First-principles data

Task: estimate the SCAN result for ordered Ba₀.₅Sr₀.₅Mg₂ (F4̄3m, No. 216).
Answer: E_form -0.09 eV/atom